According to r2SCAN+rVV10, Rb2NaPuCl6 (P21/c) has a formation energy from the elements of -2.4 eV atom⁻¹.

At the DFT (r2SCAN) level, ScZr2As3 (C2/m, No. 12) shows a formation energy from the elements of -1.4 eV atom⁻¹.

According to DFT (r2SCAN), Ba2Pd4CuGa3 (P-4m2) has a formation energy from the elements of -0.6 eV atom⁻¹.

According to DFT (r2SCAN), TiFe4Al (F-43m, No. 216) has a formation energy from the elements of -0.2 eV atom⁻¹.

According to DFT (r2SCAN), AgCuHgF6 (P4_2nm, No. 102) has a formation energy from the elements of -1.6 eV atom⁻¹.

At the DFT (r2SCAN) level, TaO(PO4) (Cc, No. 9) shows a formation energy from the elements of -2.8 eV atom⁻¹.

At the DFT (r2SCAN) level, Ca3ScPd4 (P4/mmm) shows a formation energy from the elements of -0.7 eV atom⁻¹.

According to DFT (r2SCAN), KLiSeF6 (P312, No. 149) has a formation energy from the elements of -2.4 eV atom⁻¹.

At the DFT (r2SCAN) level, Sr3Ag4Ga2 (C2/m, No. 12) shows a formation energy from the elements of -0.3 eV atom⁻¹.

According to DFT (r2SCAN), ScPd3Cu2 (Cmmm, No. 65) has a formation energy from the elements of -0.5 eV atom⁻¹.

According to DFT (r2SCAN), In2SnS4 (Cmcm, No. 63) has a formation energy from the elements of -0.6 eV atom⁻¹.

According to DFT (r2SCAN), BaCuMg2S4 (Cmcm) has a formation energy from the elements of -1.4 eV atom⁻¹.

According to DFT (r2SCAN), Rb2NaHgF6 (I4/m) has a formation energy from the elements of -2.4 eV atom⁻¹.

According to r2SCAN+U, Na5PuO6 (C2/m, No. 12) has a formation energy from the elements of -2.2 eV atom⁻¹.

According to DFT (r2SCAN), V7Ge (Pm-3, No. 200) has a formation energy from the elements of -0.2 eV atom⁻¹.

According to r2SCAN+rVV10, RbNp2Cl7 (Cmmm, No. 65) has a formation energy from the elements of -2.4 eV atom⁻¹.